Relaxed structures from a DFT study of a free-standing (001) film of 6 cation layers cut from polar orthorhombic (Pca21) ZrO2; polar axis c, 1×2 cell, with 2 × (OH⁻ added on the positive face and H⁺ added on the negative face), doped with 1 La for Zr and 1 interstitial H per 53 Å² cell

They can include metastable forms, forms that only their symmetry keeps from distorting, and reference structures, such as a clean host or a free molecule. Many lattices were held, and may come from another functional. Learned potentials proposed many of the starting structures, and made any amorphous part.

A film (5 H, 1 La, 50 O and 23 Zr atoms), relaxed in r2SCAN+rVV10:
79
Lattice="5.0622 0 0 0 10.5463 0 0 0 30.7" pbc="T T F"
H 1.532 1.975 6.995
O 2.142 1.332 7.385
O 2.696 4.209 7.448
H 3.454 4.833 7.413
O 4.663 6.053 8.089
O 0.581 8.691 8.175
O 0.268 3.263 8.316
O 4.39 0.626 8.678
Zr 3.536 2.493 8.699
Zr 1.167 4.973 8.753
Zr 1.16 10.528 8.779
Zr 4.057 7.782 8.9
O 2.36 6.571 9.757
O 2.766 9.252 9.77
O 2.176 1.356 10.007
O 2.677 3.908 9.999
O 0.385 4.693 10.699
O 4.714 7.287 10.695
O 0.447 9.908 10.746
O 4.528 2.132 10.829
Zr 3.714 0.267 11.138
Zr 3.629 5.42 11.228
Zr 1.496 8.14 11.168
Zr 1.299 2.826 11.312
O 2.342 6.684 12.421
O 2.815 9.307 12.398
O 2.313 1.382 12.501
O 2.719 4.053 12.513
O 4.676 0.664 13.144
O 4.654 5.932 13.124
O 0.474 8.553 13.122
O 0.416 3.319 13.222
Zr 3.772 7.762 13.726
Zr 1.369 10.374 13.718
Zr 3.712 2.455 13.75
Zr 1.343 5.142 13.783
O 2.339 1.243 15.013
O 2.759 3.893 15.018
O 2.356 6.541 15.006
O 2.773 9.162 14.994
O 4.722 7.242 15.6
O 0.415 9.882 15.626
O 4.684 1.978 15.655
O 0.413 4.629 15.669
Zr 3.731 0.167 16.266
Zr 1.382 2.813 16.26
Zr 3.719 5.464 16.273
Zr 1.381 8.094 16.275
O 2.363 1.414 17.529
O 2.756 4.052 17.53
O 2.343 6.691 17.576
O 2.763 9.312 17.568
O 0.374 8.598 18.133
O 4.721 0.712 18.151
O 0.42 3.336 18.167
O 4.688 5.97 18.153
Zr 3.752 2.487 18.743
Zr 1.348 5.151 18.797
Zr 1.39 10.374 18.794
Zr 3.733 7.748 18.897
O 2.372 1.308 20.05
O 2.76 3.887 19.991
O 2.306 6.458 20.14
O 2.822 9.238 20.181
O 0.403 9.933 20.55
O 4.646 7.138 20.694
O 4.737 1.982 20.804
O 0.364 4.544 20.768
Zr 3.803 0.232 21.233
Zr 1.545 2.848 21.298
Zr 3.614 5.329 21.304
La 1.272 8.115 21.701
O 2.6 4.014 22.535
O 2.269 1.161 22.59
O 2.996 6.642 22.927
O 4.353 9.575 22.877
H 2.505 1.435 23.481
H 2.648 5.975 23.534
H 3.904 9.397 23.705

A film (5 H, 1 La, 50 O and 23 Zr atoms), relaxed in r2SCAN+rVV10:
79
Lattice="5.0622 0 0 0 10.5463 0 0 0 30.7" pbc="T T F"
H 1.535 1.97 7.004
O 2.149 1.325 7.386
O 2.708 4.2 7.449
H 3.465 4.824 7.413
O 4.675 6.044 8.089
O 0.596 8.679 8.176
O 0.278 3.255 8.31
O 4.401 0.614 8.666
Zr 3.548 2.481 8.698
Zr 1.178 4.963 8.752
Zr 1.171 10.517 8.778
Zr 4.069 7.771 8.902
O 2.373 6.56 9.757
O 2.777 9.241 9.774
O 2.187 1.342 10.011
O 2.687 3.895 10
O 0.394 4.681 10.698
O 4.726 7.274 10.697
O 0.454 9.896 10.742
O 4.541 2.117 10.818
Zr 3.724 0.256 11.14
Zr 3.638 5.408 11.229
Zr 1.506 8.13 11.168
Zr 1.309 2.815 11.312
O 2.351 6.674 12.418
O 2.823 9.299 12.403
O 2.324 1.374 12.51
O 2.728 4.043 12.515
O 4.689 0.656 13.139
O 4.662 5.924 13.131
O 0.484 8.546 13.127
O 0.417 3.311 13.212
Zr 3.777 7.755 13.728
Zr 1.38 10.367 13.724
Zr 3.724 2.443 13.756
Zr 1.349 5.127 13.783
O 2.35 1.232 15.037
O 2.763 3.874 15.02
O 2.362 6.531 14.994
O 2.785 9.157 15.004
O 4.706 1.965 15.646
O 4.724 7.233 15.609
O 0.418 9.871 15.62
O 0.424 4.611 15.677
Zr 3.755 0.173 16.281
Zr 1.4 2.794 16.287
Zr 3.718 5.437 16.262
Zr 1.38 8.093 16.264
O 2.751 4.042 17.533
O 2.338 6.679 17.542
O 2.398 1.405 17.577
O 2.78 9.317 17.584
O 4.676 5.961 18.131
O 0.405 8.586 18.148
O 4.772 0.691 18.153
O 0.407 3.323 18.18
Zr 1.337 5.125 18.749
Zr 3.771 2.428 18.845
Zr 3.727 7.756 18.814
Zr 1.433 10.392 18.851
O 2.741 3.923 19.993
O 2.331 1.312 20.15
O 2.273 6.48 20.087
O 2.784 9.072 20.213
O 4.701 7.118 20.617
O 0.465 9.815 20.587
O 4.729 2.017 20.759
O 0.319 4.576 20.776
Zr 1.241 8.034 21.248
Zr 1.467 2.884 21.293
Zr 3.557 5.341 21.297
La 3.862 0.155 21.739
O 2.614 4.12 22.536
O 2.71 7.051 22.616
O 1.676 1.371 22.816
O 0.14 8.678 22.945
H 4.487 8.061 23.168
H 2.339 6.747 23.451
H 1.787 1.748 23.696

A film (5 H, 1 La, 50 O and 23 Zr atoms), relaxed in r2SCAN+rVV10:
79
Lattice="5.0622 0 0 0 10.5463 0 0 0 30.8" pbc="T T F"
H 1.527 1.964 6.991
O 2.139 1.32 7.378
O 2.695 4.197 7.439
H 3.453 4.821 7.404
O 4.662 6.04 8.079
O 0.58 8.678 8.161
O 0.265 3.251 8.3
O 4.388 0.612 8.666
Zr 3.535 2.479 8.689
Zr 1.165 4.959 8.742
Zr 1.158 10.514 8.769
Zr 4.057 7.768 8.891
O 2.36 6.557 9.746
O 2.764 9.238 9.762
O 2.173 1.341 10.002
O 2.674 3.893 9.991
O 0.382 4.679 10.688
O 4.713 7.273 10.686
O 0.442 9.893 10.734
O 4.527 2.119 10.813
Zr 3.713 0.256 11.128
Zr 3.626 5.407 11.218
Zr 1.495 8.127 11.159
Zr 1.297 2.813 11.303
O 2.341 6.672 12.408
O 2.813 9.297 12.392
O 2.312 1.372 12.5
O 2.716 4.042 12.505
O 4.678 0.654 13.129
O 4.651 5.922 13.12
O 0.475 8.543 13.119
O 0.408 3.31 13.206
Zr 3.713 2.442 13.746
Zr 3.767 7.754 13.717
Zr 1.369 10.366 13.714
Zr 1.339 5.127 13.774
O 2.339 1.233 15.027
O 2.754 3.875 15.011
O 2.353 6.53 14.982
O 2.776 9.157 14.994
O 4.694 1.966 15.637
O 4.715 7.231 15.596
O 0.407 9.873 15.609
O 0.417 4.614 15.674
Zr 3.743 0.173 16.272
Zr 1.389 2.793 16.277
Zr 3.707 5.438 16.253
Zr 1.37 8.093 16.251
O 2.742 4.041 17.522
O 2.332 6.681 17.527
O 2.383 1.406 17.569
O 2.768 9.318 17.578
O 4.756 0.695 18.139
O 4.664 5.966 18.133
O 0.392 8.582 18.125
O 0.395 3.322 18.173
Zr 1.328 5.124 18.735
Zr 3.758 2.426 18.835
Zr 3.719 7.763 18.808
Zr 1.409 10.389 18.844
O 2.733 3.925 19.981
O 2.313 1.309 20.142
O 2.265 6.488 20.061
O 2.75 9.08 20.2
O 0.403 9.792 20.548
O 4.673 7.144 20.645
O 4.717 2.016 20.759
O 0.315 4.588 20.761
Zr 1.25 8.033 21.233
Zr 1.458 2.892 21.279
Zr 3.545 5.349 21.283
La 3.836 0.159 21.734
O 2.616 4.122 22.528
O 2.608 6.967 22.597
O 1.733 1.441 22.835
O 0.401 8.919 22.965
H 2.298 6.585 23.423
H 1.909 1.904 23.661
H 0.33 8.47 23.809

A film (5 H, 1 La, 50 O and 23 Zr atoms), relaxed in r2SCAN+rVV10:
79
Lattice="5.0622 0 0 0 10.5463 0 0 0 30.8" pbc="T T F"
H 1.536 1.969 6.981
O 2.156 1.318 7.345
O 2.72 4.186 7.412
H 3.478 4.81 7.376
O 4.685 6.024 8.042
O 0.603 8.664 8.144
O 0.281 3.238 8.233
O 4.41 0.601 8.623
Zr 3.561 2.466 8.651
Zr 1.182 4.939 8.705
Zr 1.183 10.507 8.734
Zr 4.07 7.751 8.85
O 2.377 6.54 9.694
O 2.789 9.231 9.71
O 2.201 1.328 9.976
O 2.69 3.866 9.967
O 0.402 4.65 10.644
O 4.719 7.262 10.655
O 0.469 9.891 10.697
O 4.573 2.108 10.769
Zr 3.744 0.257 11.094
Zr 1.51 8.123 11.098
Zr 3.645 5.373 11.169
Zr 1.328 2.792 11.299
O 2.344 6.645 12.348
O 2.85 9.285 12.322
O 2.374 1.368 12.474
O 2.739 4.029 12.5
O 4.68 5.883 13.028
O 4.721 0.661 13.133
O 0.512 8.538 13.055
O 0.435 3.308 13.222
Zr 3.797 7.726 13.577
Zr 1.353 5.119 13.735
Zr 1.422 10.369 13.688
Zr 3.727 2.43 13.79
O 2.403 6.491 14.935
O 2.833 9.003 14.901
O 2.274 1.348 15.003
O 2.794 3.937 15.041
O 4.774 7.141 15.413
O 0.655 9.861 15.548
O 4.704 2.078 15.692
O 0.452 4.68 15.744
Zr 1.348 8.016 16.059
Zr 3.714 5.475 16.246
Zr 1.383 2.819 16.268
La 3.747 0.024 16.478
O 2.287 6.753 17.525
O 2.768 4.127 17.574
O 4.924 8.53 17.649
O 2.278 1.564 17.8
O 0.367 3.498 18.227
H 0.625 8.769 18.209
O 2.316 9.287 18.213
O 4.583 6.081 18.401
O 4.798 0.928 18.486
Zr 1.331 5.267 18.695
Zr 3.709 2.667 18.827
Zr 3.588 7.834 19.171
Zr 1.389 0.244 19.34
O 2.497 3.994 20.119
O 5.027 9.269 20.108
O 2.12 6.582 20.162
O 2.798 1.453 20.358
O 2.495 9.284 20.848
O 4.534 6.945 21.022
O 0.38 1.164 21.134
O 5.034 4.041 21.185
Zr 3.414 5.285 21.47
Zr 1.579 2.794 21.585
Zr 1.009 8.065 21.616
Zr 3.957 10.497 21.671
O 2.52 4.061 22.778
O 2.254 6.786 22.792
O 5.031 9.27 22.8
O 2.728 1.204 22.898
H 2.026 6.361 23.623
H 2.878 1.431 23.819

A film (5 H, 1 La, 50 O and 23 Zr atoms), relaxed in r2SCAN+rVV10:
79
Lattice="5.0622 0 0 0 10.5463 0 0 0 30.8" pbc="T T F"
H 1.52 2.031 7.008
O 2.128 1.385 7.399
H 3.428 4.892 7.449
O 2.676 4.271 7.497
O 0.404 8.817 7.909
O 0.21 3.335 8.277
O 4.674 6.15 8.388
Zr 3.522 2.531 8.705
Zr 1.151 10.479 8.689
O 4.39 0.699 8.768
Zr 1.156 5 8.841
Zr 4.186 7.957 9.151
O 2.665 9.256 9.7
O 2.373 6.61 9.832
O 2.668 3.883 10.049
O 2.112 1.325 10.054
O 0.233 9.569 10.487
O 0.412 4.636 10.774
O 4.553 2.14 10.909
O 4.697 7.218 11.001
Zr 3.706 0.294 11.056
Zr 3.622 5.385 11.195
Zr 1.549 8.071 11.305
Zr 1.325 2.792 11.413
O 2.797 9.456 12.292
O 2.307 6.456 12.465
O 2.376 1.377 12.588
O 2.875 3.962 12.614
O 4.759 0.551 13.099
O 0.889 8.468 13.244
O 4.733 5.689 13.263
O 0.515 3.244 13.36
H 4.229 4.943 13.617
Zr 3.808 2.321 13.837
Zr 1.429 10.385 13.843
Zr 1.576 5.032 13.948
La 3.871 7.913 13.859
O 2.421 1.226 15.151
O 2.887 3.824 15.154
O 2.421 6.419 15.226
O 2.683 9.253 15.318
O 0.271 9.726 15.582
O 4.806 1.839 15.705
O 0.472 4.524 15.821
O 4.843 7.07 15.907
Zr 1.428 2.765 16.409
Zr 3.778 0.124 16.456
Zr 3.801 5.424 16.524
Zr 1.42 8.025 16.475
O 2.41 1.381 17.715
O 2.788 3.987 17.732
O 2.406 6.66 17.787
O 2.819 9.3 17.935
O 4.827 0.725 18.237
O 0.377 8.559 18.157
O 0.401 3.311 18.319
O 4.714 5.977 18.482
Zr 3.773 2.404 18.958
Zr 1.393 5.1 18.976
Zr 1.378 10.326 19.015
Zr 3.807 7.779 19.182
O 2.736 3.804 20.215
O 2.409 1.2 20.27
O 2.315 6.401 20.305
O 5.015 9.495 20.319
O 2.505 9.135 20.671
O 4.843 1.685 21.006
O 0.263 4.372 21.008
O 4.659 7.041 21.061
Zr 1.538 2.763 21.523
Zr 3.516 5.276 21.535
Zr 3.842 0.042 21.591
Zr 1.001 8.212 21.763
O 2.35 1.099 22.822
O 2.58 3.994 22.754
O 2.301 6.91 22.873
O 4.972 9.463 22.86
H 2.403 1.225 23.773
H 2.196 6.65 23.792

A film (5 H, 1 La, 50 O and 23 Zr atoms), relaxed in r2SCAN+rVV10:
79
Lattice="5.0622 0 0 0 10.5463 0 0 0 30.8" pbc="T T F"
H 1.435 2.008 7.013
O 2.046 1.362 7.399
H 3.358 4.856 7.421
O 2.6 4.233 7.469
O 4.598 6.059 8.083
O 0.474 8.738 8.136
O 0.165 3.276 8.299
O 4.275 0.639 8.716
Zr 3.441 2.531 8.703
Zr 1.056 0 8.778
Zr 1.076 4.974 8.797
Zr 3.99 7.771 8.897
O 2.292 6.586 9.749
O 2.684 9.264 9.774
O 2.08 1.376 10.027
O 2.587 3.904 10.019
O 0.308 4.669 10.742
O 4.694 7.287 10.668
O 0.367 9.925 10.742
O 4.484 2.103 10.855
Zr 3.626 0.29 11.046
Zr 1.441 8.168 11.179
Zr 3.536 5.425 11.259
Zr 1.251 2.818 11.393
O 2.31 6.801 12.396
O 2.75 3.948 12.53
O 2.877 9.34 12.466
O 2.3 1.322 12.574
O 4.429 5.936 13.066
O 0.494 8.604 13.173
O 4.666 0.587 13.256
O 0.367 3.133 13.295
H 4.141 10.33 13.401
Zr 3.806 7.71 13.773
Zr 3.642 2.517 13.866
Zr 1.522 10.33 13.862
La 1.276 5.244 14.004
O 2.899 9.207 15.104
O 2.423 1.223 15.155
O 2.631 6.66 15.243
O 2.893 3.852 15.266
O 5.024 7.048 15.52
O 0.484 9.836 15.679
O 4.796 1.93 15.767
O 0.534 4.578 16.301
Zr 3.848 0.176 16.427
Zr 1.48 8.071 16.39
Zr 1.443 2.74 16.517
Zr 3.791 5.465 16.561
O 2.463 1.362 17.718
O 2.881 3.984 17.789
O 2.408 6.67 17.755
O 2.82 9.306 17.825
O 0.36 8.522 18.071
O 4.848 0.72 18.214
O 0.509 3.213 18.549
O 4.704 6.01 18.476
Zr 1.393 5.099 18.922
Zr 3.79 2.4 19.021
Zr 1.391 10.306 18.959
Zr 3.814 7.796 19.17
O 2.387 1.173 20.247
O 2.705 3.812 20.239
O 2.262 6.394 20.285
O 5.003 9.473 20.256
O 2.494 9.111 20.597
O 4.805 1.659 21.005
O 4.612 7.037 21.041
O 0.197 4.365 21.117
Zr 1.491 2.769 21.516
Zr 3.816 0.013 21.563
Zr 3.461 5.268 21.563
Zr 0.991 8.174 21.704
O 2.329 1.069 22.789
O 2.526 3.973 22.771
O 4.964 9.427 22.805
O 2.278 6.909 22.862
H 2.381 1.187 23.741
H 2.163 6.678 23.787

A film (5 H, 1 La, 50 O and 23 Zr atoms), relaxed in r2SCAN+rVV10:
79
Lattice="5.0622 0 0 0 10.5463 0 0 0 30.7" pbc="T T F"
H 1.489 1.948 6.988
O 2.122 1.295 7.327
H 3.459 4.768 7.34
O 2.704 4.144 7.376
O 4.656 6.012 8.064
O 0.638 8.622 8.067
O 0.255 3.217 8.176
O 4.402 0.54 8.503
Zr 3.555 2.402 8.608
Zr 1.165 4.905 8.66
Zr 1.17 10.458 8.706
Zr 4.114 7.772 8.859
O 2.38 6.512 9.673
O 2.783 9.181 9.768
O 2.671 3.826 9.921
O 2.207 1.266 9.962
O 0.384 4.608 10.6
O 4.761 7.191 10.639
O 0.412 9.798 10.62
O 4.588 2.027 10.682
Zr 3.615 5.366 11.037
Zr 3.722 0.201 11.098
Zr 1.516 8.079 11.161
Zr 1.311 2.76 11.265
O 2.442 6.615 12.349
O 2.82 9.28 12.415
O 2.36 1.341 12.483
O 2.853 4.004 12.456
O 4.751 0.601 13.036
O 0.494 8.485 13.047
O 0.444 3.282 13.108
O 4.73 5.835 13.102
H 4.238 5.08 13.465
Zr 3.783 2.343 13.732
Zr 1.399 10.33 13.739
Zr 1.573 5.035 13.819
Zr 3.77 7.788 13.772
O 2.405 6.559 14.924
O 2.398 1.162 15.037
O 2.837 3.744 14.979
O 2.817 9.14 15.078
O 0.565 4.482 15.484
O 4.831 7.285 15.482
O 4.734 1.872 15.608
O 0.42 9.871 15.569
Zr 3.781 0.121 16.349
Zr 1.394 2.766 16.262
Zr 1.382 8.056 16.311
La 3.845 5.401 16.578
O 2.343 1.318 17.586
O 1.872 6.508 17.581
O 2.5 3.849 17.717
O 2.757 9.272 17.818
O 0.268 8.686 18.001
O 4.775 0.838 18.144
O 0.085 3.599 18.084
Zr 3.629 2.475 18.838
O 4.47 6.174 18.855
Zr 1.336 10.39 18.865
Zr 1.235 5.202 19.003
Zr 3.836 8.049 19.309
O 2.68 3.971 20.141
O 2.328 1.346 20.178
O 5.008 9.596 20.247
O 2.188 6.657 20.256
O 2.498 9.328 20.632
O 4.808 1.851 20.927
O 0.234 4.518 20.979
O 4.56 7.272 21.274
Zr 3.474 5.476 21.418
Zr 3.844 0.234 21.54
Zr 1.523 2.928 21.478
Zr 1.034 8.358 21.782
O 2.562 4.199 22.67
O 2.391 1.301 22.77
O 5.036 9.734 22.789
O 2.236 7.048 22.9
H 2.495 1.466 23.712
H 2.005 6.555 23.692

A film (5 H, 1 La, 50 O and 23 Zr atoms), relaxed in r2SCAN+rVV10:
79
Lattice="5.0622 0 0 0 10.5463 0 0 0 30.1" pbc="T T F"
H 1.405 2.061 7.007
O 2.041 1.404 7.337
H 3.363 4.865 7.329
O 2.609 4.24 7.375
O 4.561 6.108 8.029
O 0.153 3.309 8.122
O 0.546 8.731 8.053
O 4.318 0.651 8.546
Zr 3.465 2.509 8.614
Zr 1.056 4.988 8.642
Zr 1.093 0.015 8.707
Zr 4.028 7.865 8.834
O 2.28 6.608 9.68
O 2.706 9.285 9.732
O 2.564 3.916 9.923
O 2.116 1.37 9.983
O 0.262 4.673 10.548
O 4.676 7.286 10.608
O 0.345 9.9 10.606
O 4.507 2.142 10.718
Zr 3.514 5.453 11.023
Zr 3.657 0.307 11.085
Zr 1.447 8.176 11.122
Zr 1.236 2.87 11.307
O 2.365 6.744 12.398
O 2.761 9.376 12.377
O 2.301 1.441 12.511
O 2.71 4.143 12.475
O 4.667 5.848 12.923
O 0.411 8.605 12.94
O 4.701 0.688 13.053
O 0.359 3.373 13.174
H 4.177 5.096 13.301
Zr 3.764 7.816 13.704
Zr 1.341 10.376 13.699
Zr 3.726 2.417 13.77
Zr 1.469 5.207 13.914
O 2.793 3.818 14.982
O 2.756 9.127 15.026
O 2.332 1.169 15.07
O 2.553 6.582 15.053
O 0.072 7.04 15.058
O 0.528 4.502 15.549
O 0.308 9.787 15.494
O 4.665 1.881 15.713
Zr 1.403 2.795 16.239
Zr 3.69 0.051 16.336
Zr 1.31 8.058 16.269
La 3.953 5.555 16.641
O 4.629 8.027 17.439
O 2.252 1.399 17.652
O 2.613 3.929 17.651
O 2.317 9.357 17.742
O 2.024 6.654 17.872
O 4.681 0.592 18.123
O 0.234 3.578 18.09
Zr 3.725 2.46 18.683
Zr 3.476 7.902 19.046
Zr 1.387 5.055 19.128
Zr 1.329 0.124 19.154
O 4.608 6.052 19.315
O 2.883 3.819 20.068
O 4.993 9.003 20.13
O 2.788 1.306 20.176
O 2.457 9.311 20.329
O 2.351 6.545 20.575
O 0.277 1.241 20.729
O 0.494 4.112 20.924
Zr 3.924 5.274 21.39
Zr 1.871 2.689 21.512
Zr 3.929 10.374 21.527
Zr 1.185 8.149 21.703
O 4.941 6.751 22.271
O 2.932 4.007 22.579
O 0.37 9.717 22.63
O 2.551 1.008 22.723
O 2.926 8.68 22.737
H 3.609 8.064 23.043
H 1.874 0.406 23.093

A film (5 H, 1 La, 50 O and 23 Zr atoms), relaxed in r2SCAN+rVV10:
79
Lattice="5.0622 0 0 0 10.5463 0 0 0 30.2" pbc="T T F"
H 1.519 2.017 6.999
O 2.136 1.369 7.372
O 2.693 4.235 7.424
H 3.451 4.858 7.38
O 4.665 6.086 8.047
O 0.577 8.731 8.142
O 0.257 3.288 8.264
O 4.384 0.658 8.67
Zr 3.532 2.524 8.677
Zr 1.159 4.998 8.72
Zr 1.158 0.013 8.762
Zr 4.053 7.811 8.861
O 2.36 6.596 9.722
O 2.766 9.282 9.752
O 2.173 1.385 10.005
O 2.669 3.927 9.979
O 0.373 4.698 10.644
O 4.72 7.315 10.648
O 0.448 9.944 10.719
O 4.528 2.157 10.831
Zr 3.716 0.294 11.117
Zr 1.497 8.168 11.142
Zr 3.628 5.44 11.189
Zr 1.297 2.861 11.309
O 2.359 6.713 12.394
O 2.826 9.343 12.39
O 2.314 1.409 12.513
O 2.709 4.09 12.508
O 4.693 5.941 13.005
O 0.487 8.608 13.045
O 4.686 0.687 13.16
O 0.404 3.34 13.221
Zr 3.71 2.479 13.746
Zr 3.798 7.748 13.665
Zr 1.366 10.39 13.689
Zr 1.358 5.187 13.803
O 2.791 3.819 15.019
O 2.389 6.637 15.016
O 2.798 9.187 15.041
O 2.307 1.222 15.069
O 4.912 7.199 15.293
O 0.57 4.58 15.618
O 0.357 9.843 15.61
O 4.627 1.936 15.77
Zr 1.381 2.816 16.233
Zr 1.36 8.108 16.168
Zr 3.687 0.133 16.298
La 3.816 5.479 16.533
O 2.213 1.354 17.666
O 2.566 3.88 17.7
O 4.827 7.992 17.749
O 2.392 9.266 17.8
O 2.004 6.616 17.953
O 0.181 3.555 18.139
O 4.648 0.577 18.163
H 0.401 7.482 18.292
Zr 3.682 2.422 18.716
Zr 1.297 0.099 19.143
Zr 1.317 4.965 19.165
Zr 3.293 7.836 19.204
O 4.578 6.031 19.428
O 2.827 3.778 20.113
O 2.747 1.258 20.205
O 4.841 8.898 20.286
O 2.306 9.267 20.405
O 2.294 6.524 20.656
O 0.242 1.162 20.76
O 0.434 4.042 20.973
Zr 3.881 5.223 21.456
Zr 1.82 2.629 21.554
Zr 3.869 10.326 21.576
Zr 1.072 8.107 21.827
O 4.894 6.662 22.4
O 2.88 3.942 22.626
O 0.279 9.691 22.739
O 2.472 0.958 22.766
O 2.849 8.648 22.795
H 1.786 0.359 23.127
H 3.502 8.063 23.201

A film (5 H, 1 La, 50 O and 23 Zr atoms), relaxed in r2SCAN+rVV10:
79
Lattice="5.0622 0 0 0 10.5463 0 0 0 30.6" pbc="T T F"
H 3.562 4.614 7.019
H 1.493 2.125 7.115
O 2.122 1.43 7.375
O 2.811 4.148 7.402
H 0.88 7.144 7.415
O 0.333 6.323 7.554
O 1.318 8.763 7.824
O 0.277 3.302 8.137
O 4.374 0.385 8.299
La 3.875 8.144 8.501
Zr 3.656 2.355 8.63
Zr 1.318 4.915 8.711
Zr 1.228 10.518 8.707
O 2.402 6.491 9.716
O 2.749 3.823 9.938
O 2.282 1.292 9.999
O 2.667 9.299 10.013
O 4.778 7.147 10.48
O 0.263 9.74 10.493
O 4.692 1.934 10.565
O 0.386 4.574 10.572
Zr 3.683 5.458 11.137
Zr 3.688 0.192 11.205
Zr 1.348 2.787 11.244
Zr 1.384 8.068 11.155
O 2.348 6.658 12.401
O 2.333 1.391 12.514
O 2.737 4.043 12.476
O 2.756 9.296 12.516
O 4.7 5.951 13.034
O 0.396 8.573 13.049
O 4.717 0.681 13.076
O 0.385 3.312 13.126
Zr 1.348 5.106 13.725
Zr 3.735 7.731 13.711
Zr 1.361 10.359 13.75
Zr 3.71 2.463 13.751
O 2.344 1.214 15.034
O 2.734 3.86 15.026
O 2.358 6.484 14.984
O 2.769 9.119 15.073
O 4.735 7.172 15.541
O 4.698 1.931 15.604
O 0.385 9.847 15.587
O 0.38 4.585 15.657
Zr 3.725 0.142 16.278
Zr 1.356 2.787 16.27
Zr 3.7 5.447 16.283
Zr 1.355 8.036 16.257
O 2.354 1.401 17.553
O 2.732 4.03 17.558
O 2.343 6.686 17.562
O 2.757 9.321 17.711
O 0.325 8.543 17.975
O 4.75 0.741 18.068
O 0.352 3.322 18.172
O 4.661 6.009 18.207
Zr 3.707 2.426 18.79
Zr 1.317 5.128 18.775
Zr 1.312 10.338 18.803
Zr 3.743 7.794 18.967
O 2.655 3.822 20.033
O 2.321 1.214 20.086
O 2.258 6.416 20.089
O 4.945 9.527 20.12
O 2.434 9.15 20.456
O 4.75 1.718 20.824
O 0.18 4.401 20.819
O 4.599 7.052 20.83
Zr 1.455 2.784 21.334
Zr 3.436 5.293 21.346
Zr 3.758 0.061 21.39
Zr 0.921 8.237 21.549
O 2.269 1.118 22.631
O 2.494 4.016 22.567
O 2.235 6.934 22.655
O 4.885 9.468 22.656
H 2.332 1.249 23.581
H 2.127 6.683 23.577

A film (5 H, 1 La, 50 O and 23 Zr atoms), relaxed in r2SCAN+rVV10:
79
Lattice="5.0622 0 0 0 10.5463 0 0 0 31" pbc="T T F"
H 1.366 8.966 7.022
H 1.527 2.168 7.513
O 2.176 1.476 7.737
O 2.856 4.254 7.839
H 3.625 4.859 7.761
O 1.52 8.9 7.971
O 4.968 6.123 8.251
O 4.451 0.472 8.616
O 0.375 3.237 8.591
Zr 3.683 2.455 9.005
La 3.979 8.046 8.956
Zr 1.247 0.12 9.138
Zr 1.262 4.992 9.087
O 2.351 6.551 10.149
O 2.603 9.329 10.329
O 2.323 1.339 10.377
O 2.786 3.85 10.372
O 0.218 9.685 10.765
O 4.744 1.897 10.946
O 0.4 4.598 11.009
O 4.735 7.186 11.038
Zr 3.701 0.186 11.57
Zr 1.367 2.829 11.638
Zr 3.681 5.454 11.551
Zr 1.417 8.068 11.571
O 2.347 6.649 12.825
O 2.35 1.385 12.886
O 2.756 4.04 12.898
O 2.77 9.292 12.873
O 4.734 0.666 13.442
O 0.407 3.304 13.529
O 4.697 5.926 13.49
O 0.421 8.589 13.454
Zr 3.728 2.457 14.139
Zr 1.364 5.104 14.145
Zr 3.764 7.722 14.106
Zr 1.383 10.369 14.14
O 2.373 1.215 15.422
O 2.761 3.855 15.432
O 2.38 6.488 15.395
O 2.799 9.124 15.45
O 4.759 7.181 15.946
O 4.73 1.926 15.986
O 0.418 9.854 15.984
O 0.41 4.587 16.076
Zr 3.754 0.143 16.67
Zr 1.382 2.785 16.672
Zr 3.725 5.45 16.685
Zr 1.386 8.041 16.65
O 2.386 1.4 17.946
O 2.761 4.031 17.961
O 2.37 6.689 17.963
O 2.785 9.322 18.1
O 0.354 8.545 18.371
O 4.781 0.744 18.46
O 0.382 3.319 18.576
O 4.687 6.01 18.609
Zr 3.735 2.427 19.19
Zr 1.345 5.13 19.173
Zr 1.34 10.338 19.196
Zr 3.771 7.795 19.364
O 2.682 3.824 20.433
O 2.346 1.215 20.481
O 2.283 6.417 20.489
O 4.973 9.53 20.516
O 2.462 9.149 20.849
O 4.775 1.72 21.22
O 0.207 4.402 21.221
O 4.625 7.055 21.229
Zr 1.481 2.786 21.732
Zr 3.462 5.295 21.745
Zr 3.784 0.061 21.786
Zr 0.949 8.238 21.945
O 2.292 1.114 23.026
O 2.521 4.016 22.965
O 2.26 6.935 23.054
O 4.912 9.47 23.053
H 2.346 1.235 23.978
H 2.152 6.685 23.976
